First-principles data

Within DFT-PBEsol, a neutral Pr$_{Cd}$ center in CdNi$_{4}$Pr (No. 216) (calculated in a cell of 24 atoms) is found to have a DOS within ~0.4 eV of E$_{F}$ of 1.871 states/eV per atom, a spin polarization around the Fermi energy of 69.92 %, a net spin magnetization integrated over the cell of 8.216 μB and a highest spin moment of any atom of 1.914 μB. Within HLE17, Mn$_{2}$Te$_{3}$ (No. 193) is found to have a net magnetic moment μ of 1.51 μB per atom. A neutral S$_{Sn}$ center in SnCdS$_{2}$ (No. 123) (calculated in a cell of 32 atoms) was studied in DFT-PBEsol, where its DOS within ~0.4 eV of E$_{F}$ equals 0.222 states/eV per atom. Ga$_{2}$AlB$_{3}$N$_{6}$ (No. 157) was studied in DFT-PBEsol, where its empirical Vickers hardness estimate equals 21.27 GPa, its longitudinal sound velocity v$_{l}$ (polycrystalline) equals 9.687 km/s, its transverse sound velocity v$_{t}$ of the polycrystalline aggregate equals 5.508 km/s and its Θ$_{D}$ (elastic) equals 895.7 K. The (0001) face of Bi$_{2}$Ti$_{6}$N (No. 164) (9.6 Å thick) was studied in DFT-PBEsol, where its DOS within ~0.2 eV of E$_{F}$ equals 1.274 states/eV per atom. Within DFT-PBEsol, Ca$_{2}$SrTe$_{3}$ (No. 164) is found to have a theoretical energy band gap of 1.41 eV. Within DFT-r2SCAN, the (10-10) surface of Ti6In2O (P-3m1) (15.2 Å film) is found to have a mean nearest-neighbor separation of 2.282 Å, a z$_{max}$ − z$_{min}$ of the slab's atomic positions of 13.81 Å and a shortest interatomic distance of 2.034 Å. CsCrTe2 (R-3m) was studied in DFT-PBEsol, where its theoretical largest energy gap near the Fermi level equals 0.576 eV and its theoretical gap between the highest occupied and lowest unoccupied levels equals 0.576 eV. The (001) face of Ag$_{3}$Au$_{4}$La$_{2}$ (No. 69) (7.2 Å thick) was studied in r²SCAN+SOC (remark: doubtful: it includes the strain energy of another functional's geometry), where its surface energy γ equals 0.88 J/m2. Within DFT (LDA), a neutral Ga$_{Mg}$ center in GaMg$_{2}$Ba$_{2}$ (No. 15) (pure-element reservoirs, 40-atom supercell) (remark: doubtful: it includes the strain energy of another functional's geometry) is found to have a defect formation energy of -0.46 eV. Within HSE06+D3(BJ), an isolated sheet of TaZrTiSe$_{6}$ (No. 146) (2L) is found to have a WF of 5.07 eV. In3Ga21Te10Br2S12 (P31m) (middle pair) was studied in HSE06+D3(BJ) (remark: doubtful: it includes the strain energy of another functional's geometry), where its E(pair) − E(isolated defects) equals 0.173 eV. Within mTASK, the (10-10) surface of Ni3Al (P63/mmc) (8.7 Å film) is found to have a DOS within ~0.2 eV of E$_{F}$ of 0.660 states/eV per atom, a spin polarization around the Fermi energy of -33.96 % and a highest spin moment of any atom of 0.735 μB. The (010) surface of TiWNi2Si2 (P21/m) (3.6 Å film) was studied in GAM, where its WF equals 4.42 eV. Within DFT-r2SCAN, CoO$_{8}$Cl$_{2}$ (No. 148) is found to have a highest spin moment of any atom of 2.711 μB. Within DFT-r2SCAN, a film with its surfaces parallel to the (001) planes of In$_{2}$Ag$_{3}$Au$_{4}$ (~8 Å thick, indexed on the ordered crystal's axes, outermost Ag replaced by Sn) is found to have a DOS within ~0.2 eV of E$_{F}$ of 0.332 states/eV per atom. LaScSe$_{3}$ (No. 11) was studied in PBEsol+D3(BJ)-ATM (remark: doubtful: it includes the strain energy of another functional's geometry), where its E$_{f}$ equals -1.76 eV/atom. Within r²SCAN+D3(BJ), the (110) face of TiGeO$_{4}$ (No. 12) (7.0 Å thick) is found to have an E$_{vac}$ − E$_{CBM}$ of 4.70 eV. A Fe$_{Ru}$ center (next to 7 Ru and 6 Si) in Ru$_{5}$Si$_{3}$ (No. 55) (1 out of 20) was studied in HSE03, where its DOS within ~0.4 eV of E$_{F}$ equals 0.426 states/eV per atom, its spin polarization around the Fermi energy equals 0.98 %, its net spin magnetization integrated over the cell equals 3.311 μB and its highest spin moment of any atom equals 3.253 μB. Within DFT-r2SCAN, a neutral H$_{i}$ center in TlGeVCl$_{6}$ (No. 149) (calculated in a cell of 27 atoms) is found to have a net spin magnetization integrated over the cell of 7 μB and a highest spin moment of any atom of 2.258 μB. Sb substituting for Sn (site 4 of 5) in Sn5Ge3O8 (Pmm2) (1 in 10) was studied in TASK, where its theoretical largest energy gap near the Fermi level equals 0.395 eV and its theoretical gap between the highest occupied and lowest unoccupied levels equals 0.000 eV. Within DFT-PBEsol, a neutral V$_{Te}$ center in a sheet of AlGeTe$_{3}$ (calculated in a cell of 40 atoms) is found to have an ionization energy of 5.27 eV. AgScSrSSe$_{2}$ (No. 63) was studied in DFT (LDA) (remark: doubtful: it includes the strain energy of another functional's geometry), where its E$_{f}$ equals -1.50 eV/atom. A Mo$_{W}$ center in AlCo$_{2}$W (No. 123) (1 out of 8) was studied in r²SCAN+SOC, where its DOS within ~0.4 eV of E$_{F}$ equals 0.486 states/eV per atom. A neutral V$_{Sb}$ center in GaSb (No. 166) (Ga-rich case, periodic cell with 28 atoms) was studied in DFT-r2SCAN, where its defect formation energy equals 2.28 eV. A sheet of Zr3S2Se3Te (Cm) (1 layer) was studied in DFT (LDA), where its E$_{vac}$ − E$_{CBM}$ equals 5.35 eV. Within vdW-DF2, AlMg$_{2}$NaSe$_{2}$S$_{2}$ (No. 42) (remark: doubtful: it relaxed to a cell whose proportions differ from the given one's by over 8%) is found to have an atomic volume of 25.7 Å3/atom. Within PBEsol+D3(BJ), a Bi$_{Te}$ center (site 4 of 5) in ordered Mg$_{0.2}$Cd$_{0.8}$Te (No. 160) (1 out of 20) (remark: doubtful: the moment doesn't fit the electron count, so bands are partly filled on this k-mesh) is found to have a net spin magnetization integrated over the cell of 0.553 μB and a highest spin moment of any atom of 0.105 μB. Within MACE-MPA-0+D3(BJ) (machine-learned potential), SiGeBi2Te6 (P31m) is found to have a bulk modulus B of 29 GPa. Within DFT-HSE06, a neutral V$_{Sr}$ center in Ni$_{3}$SrSi$_{2}$ (No. 194) (calculated in a cell of 36 atoms) is found to have a DOS within ~0.4 eV of E$_{F}$ of 0.353 states/eV per atom. A neutral Cd$_{K}$ center (8-fold site) in CdK$_{4}$Cl$_{6}$ (No. 167) (calculated in a cell of 44 atoms) was studied in DFT (LDA), where its theoretical largest energy gap near the Fermi level equals 2.137 eV and its theoretical gap between the highest occupied and lowest unoccupied levels equals 0.184 eV. Within DFT (LDA), a Si$_{S}$ center in SnZnCu$_{2}$S$_{4}$ (No. 82) (1 out of 16) (remark: doubtful: it includes the strain energy of another functional's geometry) is found to have an energy of substitution of 2.71 eV.